Simulation summary

[transition-state theory on r2SCAN+rVV10] amorphous SiO2 at 4.1 OH·nm⁻² bearing the O-Ru(EtCp)* species left when Ru(EtCp)(NC4H4) reacts with O-H* and loses its pyrrolyl ligand as pyrrole, reaction Ru(EtCp)* + H2 → RuH(EtCp)* + H* (with that H on an atom that held the fragment), 1.45 nm² supercell, gas pressure 10 Pa (remark: not checked against measurements; no saddle was found; one patch of a glass that a learned potential made; the precursor's own reaction is doubtful; the product can fall back, so it assumes a further step that takes 1 s; the slab has a lower form): log10 of the net turnover frequency in s⁻¹ at 150 °C, neglecting competing reactions = -17.2, log10 of the net turnover frequency in s⁻¹ at 250 °C, neglecting competing reactions = -15.9, log10 of the net turnover frequency in s⁻¹ at 350 °C, neglecting competing reactions = -15.1, log10 of the net turnover frequency in s⁻¹ at 450 °C, neglecting competing reactions = -14.5
[transition-state theory on rev-vdW-DF2//r2SCAN+rVV10] bare TiN(100), reaction Ru(chd)(CO)3 → C9H7O3Ru* + H* (by C-H scission, on the surface's metal atoms; Ru(chd)(CO)3 = tricarbonyl(1,3-cyclohexadiene)ruthenium) at a full inhibitor layer of aniline (bound by aniline → C6H6N* + ½ H2; 4.5 per nm²), less one molecule per cell,, 1.78 nm² cell, gas at 10 Pa (remark: not checked against measurements; assumes that the H is carried off; from a constrained structure, not a true saddle; other bonds change too; with estimated vibrations): log10 of the net turnover frequency in s⁻¹ at 150 °C, neglecting competing reactions = -25.1, log10 of the net turnover frequency in s⁻¹ at 250 °C, neglecting competing reactions = -20.7, log10 of the net turnover frequency in s⁻¹ at 350 °C, neglecting competing reactions = -17.7
[transition-state theory on optB88-vdW//r2SCAN+rVV10] hydroxylated monoclinic HfO2(-111), with 2.3 terminal OH and 2.3 bridging OH per nm², reaction Hf(NEtMe)4 → Hf(NEtMe)3* + NEtMe* (with further changes of bonds; Hf(NEtMe)4 = tetrakis(ethylmethylamido)hafnium), 1.31 nm² cell, gas at 10 Pa (remark: r2SCAN+rVV10 missed its lab check on sticking probabilities; crowded by its periodic images; other bonds change too; the product can fall back, so it assumes a further step that takes 1 s; with estimated vibrations): log10 of the net turnover frequency in s⁻¹ at 150 °C, neglecting competing reactions = 4.0, log10 of the net turnover frequency in s⁻¹ at 250 °C, neglecting competing reactions = 4.0, log10 of the net turnover frequency in s⁻¹ at 350 °C, neglecting competing reactions = 2.5, log10 of the net turnover frequency in s⁻¹ at 450 °C, neglecting competing reactions = 0.1
[transition-state theory on r2SCAN+rVV10] bare Ru(0001) slab, reaction [C8H20NSi]* + Hf(NMe2)4 → NMe2* + [C8H20NSi]Hf(NMe2)3* (Hf(NMe2)4 = tetrakis(dimethylamido)hafnium) at a full inhibitor layer of butyl(dimethylamino)dimethylsilane (bound by SiMe2(nBu)(NMe2) → SiC8H20N* + ½ H2; 1.9 per nm²), less one molecule per cell,, 1.57 nm² supercell, gas pressure 10 Pa (remark: not checked against measurements; from a constrained structure, not a true saddle; the product can fall back, so it assumes a further step that takes 1 s; with estimated vibrations): log10 of the net turnover frequency in s⁻¹ at 150 °C, neglecting competing reactions = -22.0, log10 of the net turnover frequency in s⁻¹ at 250 °C, neglecting competing reactions = -17.9, log10 of the net turnover frequency in s⁻¹ at 350 °C, neglecting competing reactions = -15.2
[transition-state theory on r2SCAN+rVV10] bare Cu(111) slab, reaction C4H9S* → C4H8S + H* at a full inhibitor layer of diethyl sulfide (bound by Et2S → C4H9S* + ½ H2; 2.7 per nm²), 1.48 nm² of surface per supercell (remark: this method missed its lab check on layers' densities and losses; faster ways of decomposing weren't searched): log10 of the net turnover frequency in s⁻¹ at 150 °C, neglecting competing reactions = 1.0, log10 of the net turnover frequency in s⁻¹ at 250 °C, neglecting competing reactions = 3.3, log10 of the net turnover frequency in s⁻¹ at 350 °C, neglecting competing reactions = 5.0, log10 of the net turnover frequency in s⁻¹ at 450 °C, neglecting competing reactions = 6.1
[transition-state theory on r2SCAN+rVV10] bare W(110) slab, reaction HfCp(NMe2)3 → C11H22HfN3* + H* (by C-H scission; HfCp(NMe2)3 = (cyclopentadienyl)tris(dimethylamido)hafnium) at a full inhibitor layer of (dimethylamino)dimethyl(octyl)silane (bound by SiMe2(nOct)(NMe2) → SiC11H26N* + CH3*; 1.3 per nm²), 1.48 nm² supercell, gas pressure 10 Pa (remark: not checked against measurements; an unconfirmed saddle; assumes that the H is carried off; with estimated vibrations): log10 of the net turnover frequency in s⁻¹ at 150 °C, neglecting competing reactions = -9.8, log10 of the net turnover frequency in s⁻¹ at 250 °C, neglecting competing reactions = -9.3, log10 of the net turnover frequency in s⁻¹ at 350 °C, neglecting competing reactions = -8.9
[transition-state theory on rev-vdW-DF2//r2SCAN+rVV10] bare Mo(110), reaction AlCl3 → AlCl* + Cl* + Cl*, 1.12 nm² cell, gas at 10 Pa (remark: this method missed its lab check on sticking probabilities; an upper limit; no saddle was found): log10 of the net turnover frequency in s⁻¹ at 150 °C, neglecting competing reactions = 4.3, log10 of the net turnover frequency in s⁻¹ at 250 °C, neglecting competing reactions = 4.3, log10 of the net turnover frequency in s⁻¹ at 350 °C, neglecting competing reactions = 4.3, log10 of the net turnover frequency in s⁻¹ at 450 °C, neglecting competing reactions = 4.2
[transition-state theory on r2SCAN+rVV10] non-crystalline Si3N4 with 4.3 surface NH2 and 4.3 surface NH per square nanometer, reaction Ru(acac)2(CO)2 → RuC12H14O6* (in which the surface's Si-N bond parts; Ru(acac)2(CO)2 = bis(acetylacetonato)dicarbonylruthenium), 2.33 nm² supercell, gas pressure 10 Pa (remark: this method missed its lab check on sticking probabilities; its edge-sharing tetrahedra may be unusually reactive; one patch of a glass that a learned potential made; the product can fall back, so it assumes a further step that takes 1 s; the slab has a lower form): log10 of the net turnover frequency in s⁻¹ at 150 °C, neglecting competing reactions = -10.2, log10 of the net turnover frequency in s⁻¹ at 250 °C, neglecting competing reactions = -9.6, log10 of the net turnover frequency in s⁻¹ at 350 °C, neglecting competing reactions = -10.5, log10 of the net turnover frequency in s⁻¹ at 450 °C, neglecting competing reactions = -11.3
[transition-state theory on rev-vdW-DF2//r2SCAN+rVV10] bare Co(0001), reaction CoCp(CO)2 → Co(C5H5)(CO)* + CO* (CoCp(CO)2 = dicarbonyl(cyclopentadienyl)cobalt), 0.84 nm² cell, gas at 10 Pa (remark: this method missed its lab check on sticking probabilities; with estimated vibrations): log10 of the net turnover frequency in s⁻¹ at 150 °C, neglecting competing reactions = 3.7, log10 of the net turnover frequency in s⁻¹ at 250 °C, neglecting competing reactions = 3.2, log10 of the net turnover frequency in s⁻¹ at 350 °C, neglecting competing reactions = 2.8, log10 of the net turnover frequency in s⁻¹ at 450 °C, neglecting competing reactions = 2.5
[transition-state theory on r2SCAN+rVV10] amorphous MoO3 with 4.1 OH/nm² (model of the native oxide on Mo), reaction [C2H5O]* + HfCl4 → Cl* + [C2H5O]HfCl3 at a full inhibitor layer of ethanol (bound by EtOH + OH* → C2H5O* + H2O; 3.4 per nm²), 1.46 nm² supercell, gas pressure 10 Pa (remark: not checked against measurements; from a constrained structure, not a true saddle; one patch of a glass that a learned potential made; with estimated vibrations): log10 of the net turnover frequency in s⁻¹ at 150 °C, neglecting competing reactions = -2.0, log10 of the net turnover frequency in s⁻¹ at 250 °C, neglecting competing reactions = 1.8, log10 of the net turnover frequency in s⁻¹ at 350 °C, neglecting competing reactions = 3.5
[transition-state theory on HSE06-D3(BJ)//r2SCAN+rVV10] NH2/H-terminated Si(100)-(2×1) (one of each per dimer, all NH2 on the same side of the dimer row), reaction Si-H* + MoOCl4 → Si-(MoOCl4·H)*, 1.18 nm² supercell, gas pressure 10 Pa (remark: r2SCAN+rVV10 missed its lab check on sticking probabilities; an electron probably moves on adsorption; the product can fall back, so it assumes a further step that takes 1 s; with estimated vibrations): log10 of the net turnover frequency in s⁻¹ at 150 °C, neglecting competing reactions = -9.0, log10 of the net turnover frequency in s⁻¹ at 250 °C, neglecting competing reactions = -7.5, log10 of the net turnover frequency in s⁻¹ at 350 °C, neglecting competing reactions = -6.9, log10 of the net turnover frequency in s⁻¹ at 450 °C, neglecting competing reactions = -7.7
[transition-state theory on ωB97M-V//r2SCAN+rVV10] amorphous Al2O3 with 7.2 OH per nm², reaction [C6H5N]H* + InMe3 → [C6H5N]InMe2* + CH4 (InMe3 = trimethylindium) at a full inhibitor layer of aniline (bound by aniline + OH* → C6H6N* + H2O; 4.5 per nm²), less one molecule per cell,, 1.11 nm² cell, gas at 10 Pa (remark: not checked against measurements; one patch of a glass that a learned potential made; the slab has a lower form; with estimated vibrations): log10 of the net turnover frequency in s⁻¹ at 150 °C, neglecting competing reactions = -6.8, log10 of the net turnover frequency in s⁻¹ at 250 °C, neglecting competing reactions = -5.9, log10 of the net turnover frequency in s⁻¹ at 350 °C, neglecting competing reactions = -5.2
[transition-state theory on rev-vdW-DF2//r2SCAN+rVV10] bare TaN(100), cubic phase, distorted, reaction Ru(EtCp)(dmpd) → C14H19Ru* + H* (by C-H scission, with the H going to the surface's N; Ru(EtCp)(dmpd) = (2,4-dimethylpentadienyl)(ethylcyclopentadienyl)ruthenium), 1.54 nm² supercell, gas pressure 10 Pa (remark: this method missed its lab check on sticking probabilities; a higher saddle may lie on the way; a structure isn't fully relaxed; crowded by its periodic images; its electronic state is in doubt; the adsorbed molecule has a nearly broken bond; the ideal slab's distortion is peculiar to this cell; the product can fall back, so it assumes a further step that takes 1 s; with estimated vibrations): log10 of the net turnover frequency in s⁻¹ at 150 °C, neglecting competing reactions = -13.4, log10 of the net turnover frequency in s⁻¹ at 250 °C, neglecting competing reactions = -10.6, log10 of the net turnover frequency in s⁻¹ at 350 °C, neglecting competing reactions = -8.6, log10 of the net turnover frequency in s⁻¹ at 450 °C, neglecting competing reactions = -7.2